Computed values

F diffusion along the bcc-Mo Σ13 (510)[001] symmetrical tilt grain boundary / PBEsol (remark: the same calculation in r2SCAN missed its lab check) / segregation energy relative to the most stable site in bulk Mo (negative = favourable) -2.82 eV